Calculated properties

Formula & Case & Functional & Remark & Result \\
\hline
unmodified ZrO$_2$($\bar{1}$11) in the monoclinic phase & ordered monolayer of the phosphonic acid C12H24F3O3P (R-PO(OH)2 → RPO3H* + H*, R = 12,12,12-trifluorododecyl, H* on a surface anion), 2.25 molecules/nm², 1 per cell & r2SCAN+rVV10 on rev-vdW-DF2 geometries & not checked against measurements; protons moved, so the layer isn't quite the equation's product & ΔE$_{rxn}$ per molecule (vs uncoated surface + gas, negative if favourable) -4.63 eV \\
clean Re(0001) & ordered monolayer of the carboxylic acid C11H5F17O2 (R-COOH → RCOO* + ½ H2, R = 1H,1H,2H,2H-perfluorodecyl), 2.54 molecules/nm², 1 per cell & rev-vdW-DF2 & not checked against measurements & ΔE$_{rxn}$ per molecule (vs uncoated surface + gas, negative if favourable) -1.94 eV; monolayer formation energy per unit area from the uncoated surface and the gas (negative if favourable) -4.9 eV/nm²; WF of the uncoated surface 5.28 eV \\
bare SnO$_2$(110) in the rutile structure & ordered monolayer of the carboxylic acid C8H8O2 (R-COOH → RCOO* + H*, R = benzyl, H* on a surface anion), 2.33 molecules/nm², 1 per cell & rev-vdW-DF2 & not checked against measurements; sensitive to the slab's thickness & ΔE$_{rxn}$ per molecule (vs uncoated surface + gas, negative if favourable) -2.97 eV; monolayer formation energy per unit area from the uncoated surface and the gas (negative if favourable) -6.9 eV/nm² \\
clean Ir(111) & ordered monolayer of the alkyne C12H5F17 (R-C≡CH → RCC* + ½ H2, R = 1H,1H,2H,2H-perfluorodecyl), 2.62 molecules/nm², 1 per cell & BEEF-vdW on rev-vdW-DF2 geometries & not checked against measurements; a thicker slab probably binds a little more strongly & ΔE$_{rxn}$ per molecule (vs uncoated surface + gas, negative if favourable) -2.16 eV \\
bare Ag(111) & ordered monolayer of the alcohol C10H5F17O (R-OH → RO* + ½ H2, R = 1H,1H,2H,2H-perfluorodecyl), 2.32 molecules per nm², 1 per cell & optB88-vdW on rev-vdW-DF2 geometries & not checked against measurements & ΔE$_{rxn}$ per molecule (vs uncoated surface + gas, negative if favourable) -0.94 eV \\
bare (100)-oriented TiC surface & ordered monolayer of the thiol C12H26S (R-SH → RS* + ½ H2, R = dodecyl), 4.29 molecules/nm², 2 per cell & optB88-vdW on rev-vdW-DF2 geometries & not checked against measurements & ΔE$_{rxn}$ per molecule (vs uncoated surface + gas, negative if favourable) -2.07 eV \\
uncovered (10$\bar{1}$0) surface of hexagonal wurtzite-type ZnO & ordered monolayer of the sulfonic acid C4H10O3S (R-SO3H → RSO3* + H*, R = butyl, H* on a surface anion), 2.98 molecules/nm², 1 per cell & BEEF-vdW on rev-vdW-DF2 geometries & not checked against measurements & ΔE$_{rxn}$ per molecule (vs uncoated surface + gas, negative if favourable) -2.83 eV \\
clean Rh(111) & ordered monolayer of the sulfonic acid C6H6O3S (R-SO3H → RSO3* + ½ H2, R = phenyl), 4.6 molecules/nm², 2 per cell & r2SCAN+rVV10 on rev-vdW-DF2 geometries & not checked against measurements & ΔE$_{rxn}$ per molecule (vs uncoated surface + gas, negative if favourable) -1.83 eV; WF of the uncoated surface 5.25 eV \\